Computed values

Ni(NH3)2Cl2 in C2/m was studied in r2SCAN+U+rVV10 shifted to the HSE06 gap, where its long-wavelength index of refraction equals 1.73, its optical permittivity ε$_{opt}$ equals 2.99, its n at 589 nm equals 1.75, its long-wavelength Δn equals 0.083, its optical birefringence at 589 nm equals 0.091 and its V$_d$ equals 41.
SrNiTeO$_6$ in P312, trigonal was studied in r2SCAN+U shifted to the HSE06 gap, where its long-wavelength index of refraction equals 2.13, its optical permittivity ε$_{opt}$ equals 4.54, its n at 589 nm equals 2.26, its long-wavelength Δn equals 0.210, its optical birefringence at 589 nm equals 0.281 and its V$_d$ equals 10.
Within r2SCAN+rVV10 shifted to the HSE06 gap, C$_{18}$H$_{14}$ClN$_3$O$_3$ in P$\bar{1}$, triclinic is found to have a long-wavelength index of refraction of 1.80, an optical permittivity ε$_{opt}$ of 3.24, a n at 589 nm of 1.85, a long-wavelength Δn of 0.283, an optical birefringence at 589 nm of 0.319 and a V$_d$ of 22.
BiAuOTe in P4/nmm was studied in r2SCAN shifted to the HSE06 gap, where its long-wavelength index of refraction equals 4.18, its optical permittivity ε$_{opt}$ equals 17.5, its n at 589 nm equals 3.88, its long-wavelength Δn equals 0.110, its optical birefringence at 589 nm equals 1.061 and its direct absorption edge (α = 1 μm⁻¹) equals 0.91 eV.
Within r2SCAN shifted to the HSE06 gap, KTl3F6 in I4/m is found to have a long-wavelength index of refraction of 1.71, an optical permittivity ε$_{opt}$ of 2.91, a n at 589 nm of 1.74, a long-wavelength Δn of 0.009, an optical birefringence at 589 nm of 0.008 and a V$_d$ of 30.
Within r2SCAN shifted to the HSE06 gap, SrLa$_2$RhO$_6$ in P2$_1$/c, monoclinic is found to have a long-wavelength index of refraction of 2.28, an optical permittivity ε$_{opt}$ of 5.20, a n at 589 nm of 2.37, a long-wavelength Δn of 0.090, an optical birefringence at 589 nm of 0.554 and a direct absorption edge (α = 1 μm⁻¹) of 1.89 eV.
Within r2SCAN+U+rVV10 shifted to the HSE06 gap, LiTlMnBr$_6$ in P312, trigonal is found to have a long-wavelength index of refraction of 2.40, an optical permittivity ε$_{opt}$ of 5.76, a n at 589 nm of 2.43, a long-wavelength Δn of 0.024, an optical birefringence at 589 nm of 0.363 and a direct absorption edge (α = 1 μm⁻¹) of 1.32 eV.
perovskite NaMgH$_3$ was studied in r2SCAN shifted to the HSE06 gap, where its long-wavelength index of refraction equals 1.79, its optical permittivity ε$_{opt}$ equals 3.19, its n at 589 nm equals 1.84, its long-wavelength Δn equals 0.001, its optical birefringence at 589 nm equals 0.001 and its V$_d$ equals 23.
Within r2SCAN+rVV10 shifted to the HSE06 gap, RbIn$_2$Sn$_2$Br$_7$ in Imm2, orthorhombic is found to have a long-wavelength index of refraction of 2.37, an optical permittivity ε$_{opt}$ of 5.62, a n at 589 nm of 2.91, a long-wavelength Δn of 0.165, an optical birefringence at 589 nm of 0.236 and a direct absorption edge (α = 1 μm⁻¹) of 1.93 eV.
Within r2SCAN+U shifted to the HSE06 gap, LiMo$_2$O$_4$ in C2/c, monoclinic is found to have a long-wavelength index of refraction of 2.30, an optical permittivity ε$_{opt}$ of 5.29, a n at 589 nm of 2.20, a long-wavelength Δn of 0.140, an optical birefringence at 589 nm of 0.496 and a direct absorption edge (α = 1 μm⁻¹) of 1.55 eV.
UZnCsSe3 in Cmcm was studied in r2SCAN+rVV10 shifted to the HSE06 gap, where its long-wavelength index of refraction equals 2.44, its optical permittivity ε$_{opt}$ equals 5.93, its n at 589 nm equals 2.42, its long-wavelength Δn equals 0.527, its optical birefringence at 589 nm equals 0.535 and its direct absorption edge (α = 1 μm⁻¹) equals 1.37 eV.
Within r2SCAN+U+rVV10 shifted to the HSE06 gap, Rb$_2$VBr$_6$ in Immm, orthorhombic is found to have a long-wavelength index of refraction of 2.14, an optical permittivity ε$_{opt}$ of 4.58, a n at 589 nm of 2.95, a long-wavelength Δn of 0.117, an optical birefringence at 589 nm of 0.156 and a direct absorption edge (α = 1 μm⁻¹) of 1.81 eV.
K3Sn2Br7 in I4/mmm was studied in r2SCAN+rVV10 shifted to the HSE06 gap, where its long-wavelength index of refraction equals 2.25, its optical permittivity ε$_{opt}$ equals 5.05, its n at 589 nm equals 2.42, its long-wavelength Δn equals 0.319, its optical birefringence at 589 nm equals 0.266 and its direct absorption edge (α = 1 μm⁻¹) equals 1.24 eV.
Within r2SCAN shifted to the HSE06 gap, NASICON-type AgHf$_2$(PO$_4$)$_3$ is found to have a long-wavelength index of refraction of 1.67, an optical permittivity ε$_{opt}$ of 2.80, a n at 589 nm of 1.69, a long-wavelength Δn of 0.027, an optical birefringence at 589 nm of 0.029 and a V$_d$ of 59.
Na3Mo(PO4)2 in P-3m1 was studied in r2SCAN+U shifted to the HSE06 gap, where its long-wavelength index of refraction equals 1.73, its optical permittivity ε$_{opt}$ equals 2.98, its n at 589 nm equals 1.76, its long-wavelength Δn equals 0.019, its optical birefringence at 589 nm equals 0.019 and its V$_d$ equals 33.
Within r2SCAN+rVV10 shifted to the HSE06 gap, IF7 in Aea2 is found to have a long-wavelength index of refraction of 1.49, an optical permittivity ε$_{opt}$ of 2.23, a n at 589 nm of 1.51, a long-wavelength Δn of 0.009, an optical birefringence at 589 nm of 0.010 and a V$_d$ of 53.
Tl$_2$Sc$_2$TeS$_6$ in C2/m, monoclinic was studied in r2SCAN+rVV10 shifted to the HSE06 gap, where its long-wavelength index of refraction equals 3.03, its optical permittivity ε$_{opt}$ equals 9.15, its n at 589 nm equals 3.71, its long-wavelength Δn equals 0.206, its optical birefringence at 589 nm equals 0.652 and its direct absorption edge (α = 1 μm⁻¹) equals 2.24 eV.
Within r2SCAN+U shifted to the HSE06 gap, serrabrancaite (MnPO$_4$·H$_2$O) is found to have a long-wavelength index of refraction of 1.75, an optical permittivity ε$_{opt}$ of 3.07, a n at 589 nm of 1.79, a long-wavelength Δn of 0.166, an optical birefringence at 589 nm of 0.184 and a V$_d$ of 27.
RbLiPbO$_3$ in P2$_1$/m, monoclinic was studied in r2SCAN shifted to the HSE06 gap, where its long-wavelength index of refraction equals 1.92, its optical permittivity ε$_{opt}$ equals 3.68, its n at 589 nm equals 2.00, its long-wavelength Δn equals 0.146, its optical birefringence at 589 nm equals 0.165 and its V$_d$ equals 13.
CaN$_2$I$_2$ in C2/m, monoclinic was studied in r2SCAN shifted to the HSE06 gap with spin–orbit coupling, where its long-wavelength index of refraction equals 1.76, its optical permittivity ε$_{opt}$ equals 3.10, its n at 589 nm equals 1.80, its long-wavelength Δn equals 0.080, its optical birefringence at 589 nm equals 0.085 and its V$_d$ equals 26.
C$_5$H$_{18}$B$_9$N in P$\bar{1}$, triclinic was studied in r2SCAN+rVV10 shifted to the HSE06 gap, where its long-wavelength index of refraction equals 1.82, its optical permittivity ε$_{opt}$ equals 3.30, its n at 589 nm equals 1.87, its long-wavelength Δn equals 0.224, its optical birefringence at 589 nm equals 0.270 and its V$_d$ equals 21.
Cd2UF8 in I-42m was studied in r2SCAN+U shifted to the HSE06 gap, where its long-wavelength index of refraction equals 1.57, its optical permittivity ε$_{opt}$ equals 2.47, its n at 589 nm equals 1.58, its long-wavelength Δn equals 0.011, its optical birefringence at 589 nm equals 0.012 and its V$_d$ equals 62.
Within r2SCAN+rVV10 shifted to the HSE06 gap, C16H10 in P21/c is found to have a long-wavelength index of refraction of 2.07, an optical permittivity ε$_{opt}$ of 4.27, a n at 589 nm of 2.29, a long-wavelength Δn of 0.787, an optical birefringence at 589 nm of 1.078 and a V$_d$ of 4.7.
YPS4 in C2/m was studied in r2SCAN+rVV10 shifted to the HSE06 gap, where its long-wavelength index of refraction equals 2.26, its optical permittivity ε$_{opt}$ equals 5.10, its n at 589 nm equals 2.37, its long-wavelength Δn equals 0.123, its optical birefringence at 589 nm equals 0.144 and its direct absorption edge (α = 1 μm⁻¹) equals 3.04 eV.